| crystal | symmetry | system | experiment | theory | remark | result |
|---|---|---|---|---|---|---|
| Ni2Mn3O8 | P63mc | temperature: 300 | - | r2SCAN+U+rVV10 | without scattering by spins | lattice thermal conductivity along the most conductive direction at 300 K (BTE, r2SCAN+U) 12.71 W m⁻¹ K⁻¹; κl,avg (300 K, isotopically pure, BTE, r²SCAN+U) 10.35 W m⁻¹ K⁻¹; κph,a (300 K, r2SCAN+U BTE) 12.71 W m⁻¹ K⁻¹; b-axis κL at 300 K from the phonon BTE with r2SCAN+U 12.71 W m⁻¹ K⁻¹; c-axis lattice thermal conductivity at 300 K from the Boltzmann transport equation with r2SCAN+U 5.26 W m⁻¹ K⁻¹ |
| NiVO4 | C2/c, monoclinic | temperature: 300 | - | r2SCAN+U | without scattering by spins | lattice thermal conductivity along the most conductive direction at 300 K (BTE, r2SCAN+U) 14.37 W m⁻¹ K⁻¹; κl,avg (300 K, isotopically pure, BTE, r²SCAN+U) 10.84 W m⁻¹ K⁻¹; κph,a (300 K, r2SCAN+U BTE) 13.48 W m⁻¹ K⁻¹; b-axis κL at 300 K from the phonon BTE with r2SCAN+U 10.19 W m⁻¹ K⁻¹; c-axis lattice thermal conductivity at 300 K from the Boltzmann transport equation with r2SCAN+U 8.38 W m⁻¹ K⁻¹ |
| Ca2TaMoO6 | P21/c, monoclinic | temperature: 300, grain: 20 | - | r2SCAN+U | without scattering by spins | lattice thermal conductivity along the most conductive direction at 300 K (BTE, r2SCAN+U) 6.60 W m⁻¹ K⁻¹; κl,avg (300 K, isotopically pure, BTE, r²SCAN+U) 6.25 W m⁻¹ K⁻¹; κph,a (300 K, r2SCAN+U BTE) 6.23 W m⁻¹ K⁻¹; b-axis κL at 300 K from the phonon BTE with r2SCAN+U 5.93 W m⁻¹ K⁻¹; c-axis lattice thermal conductivity at 300 K from the Boltzmann transport equation with r2SCAN+U 6.51 W m⁻¹ K⁻¹ |
| Mn3Cr(PO4)4 | P-1 | temperature: 300 | - | r2SCAN+U | without scattering by spins | lattice thermal conductivity along the most conductive direction at 300 K (BTE, r2SCAN+U) 5.36 W m⁻¹ K⁻¹; κl,avg (300 K, isotopically pure, BTE, r²SCAN+U) 4.37 W m⁻¹ K⁻¹; κph,a (300 K, r2SCAN+U BTE) 4.61 W m⁻¹ K⁻¹; b-axis κL at 300 K from the phonon BTE with r2SCAN+U 4.78 W m⁻¹ K⁻¹; c-axis lattice thermal conductivity at 300 K from the Boltzmann transport equation with r2SCAN+U 3.54 W m⁻¹ K⁻¹ |
| Co2(CO3)(OH)2 | P21/c | - | - | r2SCAN+U | without scattering by spins | lattice thermal conductivity along the most conductive direction at 300 K (BTE, r2SCAN+U) 7.43 W m⁻¹ K⁻¹; κl,avg (300 K, isotopically pure, BTE, r²SCAN+U) 4.42 W m⁻¹ K⁻¹ |
| CuVO4 | Imma | - | - | r2SCAN+U+rVV10 | - | lattice thermal conductivity along the most conductive direction at 300 K (BTE, r2SCAN+U) 16.19 W m⁻¹ K⁻¹ |
| CuMgV2O7 | Cc, monoclinic | temperature: 300 | - | r2SCAN+U | without scattering by spins | lattice thermal conductivity along the most conductive direction at 300 K (BTE, r2SCAN+U) 2.01 W m⁻¹ K⁻¹; κl,avg (300 K, isotopically pure, BTE, r²SCAN+U) 1.58 W m⁻¹ K⁻¹; κph,a (300 K, r2SCAN+U BTE) 1.21 W m⁻¹ K⁻¹; b-axis κL at 300 K from the phonon BTE with r2SCAN+U 1.61 W m⁻¹ K⁻¹; c-axis lattice thermal conductivity at 300 K from the Boltzmann transport equation with r2SCAN+U 2.01 W m⁻¹ K⁻¹ |
| NiFe2O4 | P4122 | temperature: 300, grain: 20 | NiFe2O4 (inverse spinel, Fd-3m): thermal conductivity 3.8 W/(m K) (298 K, approximate value) | r2SCAN+U | without scattering by spins | lattice thermal conductivity along the most conductive direction at 300 K (BTE, r2SCAN+U) 28.32 W m⁻¹ K⁻¹; κl,avg (300 K, isotopically pure, BTE, r²SCAN+U) 27.22 W m⁻¹ K⁻¹; κph,a (300 K, r2SCAN+U BTE) 26.32 W m⁻¹ K⁻¹; b-axis κL at 300 K from the phonon BTE with r2SCAN+U 26.32 W m⁻¹ K⁻¹; c-axis lattice thermal conductivity at 300 K from the Boltzmann transport equation with r2SCAN+U 28.32 W m⁻¹ K⁻¹ |
| CuNiV4O12 | P-1 | temperature: 300 | - | r2SCAN+U | without scattering by spins | lattice thermal conductivity along the most conductive direction at 300 K (BTE, r2SCAN+U) 5.52 W m⁻¹ K⁻¹; κl,avg (300 K, isotopically pure, BTE, r²SCAN+U) 4.04 W m⁻¹ K⁻¹; κph,a (300 K, r2SCAN+U BTE) 3.86 W m⁻¹ K⁻¹; b-axis κL at 300 K from the phonon BTE with r2SCAN+U 5.48 W m⁻¹ K⁻¹; c-axis lattice thermal conductivity at 300 K from the Boltzmann transport equation with r2SCAN+U 3.48 W m⁻¹ K⁻¹ |
| AlCrW2O8 | Cm, monoclinic | temperature: 300 | - | r2SCAN+U | without scattering by spins | lattice thermal conductivity along the most conductive direction at 300 K (BTE, r2SCAN+U) 23.53 W m⁻¹ K⁻¹; κl,avg (300 K, isotopically pure, BTE, r²SCAN+U) 18.19 W m⁻¹ K⁻¹; κph,a (300 K, r2SCAN+U BTE) 19.62 W m⁻¹ K⁻¹; b-axis κL at 300 K from the phonon BTE with r2SCAN+U 15.67 W m⁻¹ K⁻¹; c-axis lattice thermal conductivity at 300 K from the Boltzmann transport equation with r2SCAN+U 18.56 W m⁻¹ K⁻¹ |
| ilmenite nickel titanium trioxide | - | temperature: 300, grain: 1 | - | r2SCAN+U | without scattering by spins | lattice thermal conductivity along the most conductive direction at 300 K (BTE, r2SCAN+U) 12.58 W m⁻¹ K⁻¹; κl,avg (300 K, isotopically pure, BTE, r²SCAN+U) 12.31 W m⁻¹ K⁻¹; κph,a (300 K, r2SCAN+U BTE) 11.99 W m⁻¹ K⁻¹; b-axis κL at 300 K from the phonon BTE with r2SCAN+U 11.99 W m⁻¹ K⁻¹; c-axis lattice thermal conductivity at 300 K from the Boltzmann transport equation with r2SCAN+U 12.58 W m⁻¹ K⁻¹ |
| LaMoO3 | Pnma, orthorhombic | temperature: 300 | - | r2SCAN+U | without scattering by spins | lattice thermal conductivity along the most conductive direction at 300 K (BTE, r2SCAN+U) 5.37 W m⁻¹ K⁻¹; κl,avg (300 K, isotopically pure, BTE, r²SCAN+U) 5.28 W m⁻¹ K⁻¹; κph,a (300 K, r2SCAN+U BTE) 5.29 W m⁻¹ K⁻¹; b-axis κL at 300 K from the phonon BTE with r2SCAN+U 5.02 W m⁻¹ K⁻¹; c-axis lattice thermal conductivity at 300 K from the Boltzmann transport equation with r2SCAN+U 5.37 W m⁻¹ K⁻¹ |